Cs3 F1 S1 (Pm-3m) by r²SCAN -> mean atomic volume 36 Å^3/atom
Ge3 Mg4 Se5 Te2 (R3m) by GGA-PBEsol -> mean atomic volume 22 Å^3/atom